Task: estimate the HSE06 result for interstitial C near the interface of amorphous HfO2 on amorphous InGaZn4O7 (4.5 Å into the amorphous InGaZn4O7 from interface 2, bonded to 3 O at charge +4, bonded to 1 Ga + 2 O at charge +2) (remark: one site in one model; a metastable level; the glass itself may hold the carrier; includes a wider rearrangement of the stack; the defect moves or rebonds away from this site; not converged with the cell's size; this method missed its lab check; includes rebonding).
Answer: mass-weighted structural difference between the equilibrium geometries in charge states +3 and +2 22.4 amu^½ Å

Q: What does DD-r2SCAN give for Pb on the Cd site in zinc-blende cadmium telluride (spin magnetic moments of 0 and 1 μB in charge states +2 and +1, respectively)?
A: The generalised configuration coordinate offset ΔQ between the +2 and +1 charge states is 3.50 amu^½ Å and the maximum atomic displacement between charge states +2 and +1 is 0.12 angstrom.

Task: estimate the DD-r2SCAN result for Ag on Mg's site in MgO (Fm-3m) (net spin 2 μB at charge +1 and 1 μB at charge 0).
Answer: generalised configuration coordinate offset ΔQ between the +1 and 0 charge states 1.36 amu^½ Å and maximum atomic displacement between charge states +1 and 0 0.17 angstrom

Q: What does HSE06 give for a complex of antisite Ga on the Zn sublattice and a vacant Zn site in monoclinic IGZO (P2/m, No. 10) (cation-ordered cell, M = 1 μB at charge +2, M = 0 μB at charge +1) (remark: one charge is never the lowest (negative U))?
A: The generalised configuration coordinate offset ΔQ between the +2 and +1 charge states is 3.12 amu^½ Å and the maximum atomic displacement between charge states +2 and +1 is 0.27 angstrom.

Q: What does HSE06 give for O_i near the interfaces of the HfO2/SiO2/Si(001) stack (d = 0.8 Å into Si from interface 1, upper SiO2/Si(001) face, 2-fold Si coordination for q = 0, 2-fold for q = -2) (remark: one site in one model; one charge is only metastable; the defect moves or rebonds away from this site; not converged with the cell's size; its depth differs with its charge; this method missed its lab check; includes rebonding)?
A: The mass-weighted structural difference between the equilibrium geometries in charge states 0 and -1 is 20.5 amu^½ Å.

Q: What does HSE06 give for O-vacancy defect near the interface of an amorphous HfO2 film on amorphous In2O3 (distance to interface 1 = 5.4 Å, in a-HfO2, Hf coordination number 2) (remark: one site in one model; one charge is only metastable; a nearby site is lower; a lower state of another sort isn't counted; not converged with the cell's size; a lower structure may be missing; this method missed its lab check; includes rebonding)?
A: The mass-weighted structural difference between the equilibrium geometries in charge states +2 and 0 is 24.6 amu^½ Å.

Task: estimate the r2SCAN result for a complex of In at a substitutional site and Te at a substitutional site in silicon-I (spin magnetic moments of 0 and 1 μB in charge states +1 and 0, respectively) (remark: depends on the cell's size).
Answer: generalised configuration coordinate offset ΔQ between the +1 and 0 charge states 1.08 amu^½ Å and maximum atomic displacement between charge states +1 and 0 0.06 angstrom

Q: What does HSE06 give for Pt on Ti's site in rutile TiO2 (P42/mnm) (net spin 0 μB at charge 0 and 1 μB at charge -1) (remark: depends on the cell's size)?
A: The generalised configuration coordinate offset ΔQ between the 0 and -1 charge states is 2.26 amu^½ Å and the maximum atomic displacement between charge states 0 and -1 is 0.12 angstrom.

Task: estimate the HSE06 result for O-vacancy defect near the interface of an amorphous Y2O3 film on amorphous SiO2 (distance to interface 1 = 1.7 Å, in a-Y2O3, Y coordination number 4) (remark: one site in one model; the glass itself may hold the carrier; not converged with the cell's size; a lower structure may be missing; this method missed its lab check; includes rebonding).
Answer: mass-weighted structural difference between the equilibrium geometries in charge states +2 and 0 23.3 amu^½ Å

Q: What does r2SCAN give for B on Ge's site next to a vacancy of Ge in diamond-cubic Ge (Fd-3m) (net spin 1 μB at charge -2 and 0 μB at charge -3) (remark: the pair isn't bound at some charges; less sure for a partly filled level; depends on the cell's size; one charge would lose its carrier to a band)?
A: The generalised configuration coordinate offset ΔQ between the -2 and -3 charge states is 1.41 amu^½ Å and the maximum atomic displacement between charge states -2 and -3 is 0.06 angstrom.

Q: What does r2SCAN give for Co on the Ti site in antiferrodistortive strontium titanate (N↑ − N↓ equivalent to 1 μB at q = 0 and 2 μB at q = -1, higher-lying local minimum at q = -1) (remark: the spin is unsure; a lower electronic state was found; depends on the cell's size; may include a distortion of the host itself)?
A: The generalised configuration coordinate offset ΔQ between the 0 and -1 charge states is 2.77 amu^½ Å and the maximum atomic displacement between charge states 0 and -1 is 0.17 angstrom.

Task: estimate the HISS result for Be on the Al site in sapphire (alumina) (spin magnetic moments of 1 and 0 μB in charge states 0 and -1, respectively).
Answer: generalised configuration coordinate offset ΔQ between the 0 and -1 charge states 1.62 amu^½ Å and maximum atomic displacement between charge states 0 and -1 0.16 angstrom

Task: estimate the DD-r2SCAN result for a complex of Cu on the Zn site and a vacant O site in wurtzite zinc oxide (spin magnetic moments of 0 and 1 μB in charge states +1 and 0, respectively) (remark: one charge is never the lowest (negative U)).
Answer: generalised configuration coordinate offset ΔQ between the +1 and 0 charge states 11.09 amu^½ Å and maximum atomic displacement between charge states +1 and 0 0.75 angstrom

Task: estimate the r2SCAN result for Ti on the W site in 2H-tungsten disulfide (spin magnetic moments of 1 and 0 μB in charge states -1 and -2, respectively) (remark: an unsure charge correction).
Answer: generalised configuration coordinate offset ΔQ between the -1 and -2 charge states 0.49 amu^½ Å and maximum atomic displacement between charge states -1 and -2 0.02 angstrom

Q: What does r2SCAN give for a vacant Sn site in tetragonal rutile tin dioxide (spin magnetic moments of 2 and 1 μB in charge states -2 and -3, respectively) (remark: one charge is never the lowest (negative U))?
A: The generalised configuration coordinate offset ΔQ between the -2 and -3 charge states is 2.74 amu^½ Å and the maximum atomic displacement between charge states -2 and -3 is 0.20 angstrom.

Q: What does HISS give for Ge on the Zn site in zinc-blende ZnSe (F-43m, No. 216) (spin magnetic moments of 0 and 1 μB in charge states +2 and +1, respectively)?
A: The generalised configuration coordinate offset ΔQ between the +2 and +1 charge states is 3.28 amu^½ Å and the maximum atomic displacement between charge states +2 and +1 is 0.15 angstrom.

Q: What does r2SCAN give for a complex of P on the Si site and a vacant Si site in zinc-blende Si0.5Ge0.5 (ordered-alloy cell, N↑ − N↓ equivalent to 0 μB with defect charge +1 and 1 μB with defect charge 0) (remark: the same atoms are lower as another defect; the spin is unsure)?
A: The generalised configuration coordinate offset ΔQ between the +1 and 0 charge states is 2.09 amu^½ Å and the maximum atomic displacement between charge states +1 and 0 is 0.12 angstrom.

Q: What does HSE06 give for a complex of N on the As site and interstitial H in zinc-blende gallium arsenide (F-43m, No. 216) (N↑ − N↓ equivalent to 1 μB at q = 0 and 0 μB at q = -1, higher-lying local minimum at q = -1)?
A: The generalised configuration coordinate offset ΔQ between the 0 and -1 charge states is 3.29 amu^½ Å and the maximum atomic displacement between charge states 0 and -1 is 0.33 angstrom.

Q: What does HSE06 give for O_i near the interfaces of the Hf0.5Zr0.5O2/SiO2/Si(001) stack (SiO2 on the lower Si(001) face, interface 4, 0.1 Å into the Si, bonded to 2 Si for q = 0, to 2 Si for q = -2) (remark: one site in one model; one charge is only metastable; the defect moves or rebonds away from this site; not converged with the cell's size; its depth differs with its charge; this method missed its lab check; includes rebonding)?
A: The mass-weighted structural difference between the equilibrium geometries in charge states 0 and -2 is 20.2 amu^½ Å.

Q: What does HSE06 give for a complex of S at a substitutional site and interstitial H in cubic carbon (Fd-3m, No. 227) (spin magnetic moments of 0 and 1 μB in charge states +1 and 0, respectively)?
A: The generalised configuration coordinate offset ΔQ between the +1 and 0 charge states is 0.99 amu^½ Å and the maximum atomic displacement between charge states +1 and 0 is 0.12 angstrom.

Q: What does HSE06 give for substitutional N on an O site near the amorphous Al2O3/amorphous InGaZn4O7 interface (at a depth of 6.4 Å in amorphous InGaZn4O7 from interface 1, with 1 Ga, 1 In and 2 Zn nearest neighbors) (remark: one site in one model; a metastable level; the glass itself may hold the carrier; a nearby site is lower; a lower state of another sort isn't counted; includes a wider rearrangement of the stack; not converged with the cell's size; this method missed its lab check; includes rebonding)?
A: The mass-weighted structural difference between the equilibrium geometries in charge states +5 and +4 is 13.3 amu^½ Å.

Q: What does HSE06 give for interstitial hydrogen near the Al2O3/Ge(001) heterointerface (4.6 Å into the amorphous Al2O3 from interface 1, the upper (001) face of Ge against Al2O3, bonded to 1 O at charge +1, bonded to 2 Al at charge -1) (remark: one site in one model; one charge is only metastable; includes a wider rearrangement of the stack; this method missed its lab check; includes rebonding)?
A: The mass-weighted structural difference between the equilibrium geometries in charge states +1 and -1 is 12.4 amu^½ Å.

Task: estimate the HISS result for interstitial W in monoclinic HfO2 (P21/c) (net spin 0 μB at charge +2 and 1 μB at charge +1).
Answer: generalised configuration coordinate offset ΔQ between the +2 and +1 charge states 6.54 amu^½ Å and maximum atomic displacement between charge states +2 and +1 0.37 angstrom

Task: estimate the HISS result for a complex of C on the Si site and C on the Si site in β-silicon nitride (N↑ − N↓ equivalent to 1 μB at q = -1 and 0 μB at q = -2, higher-lying local minimum at q = -1) (remark: one charge is never the lowest (negative U)).
Answer: generalised configuration coordinate offset ΔQ between the -1 and -2 charge states 1.00 amu^½ Å and maximum atomic displacement between charge states -1 and -2 0.10 angstrom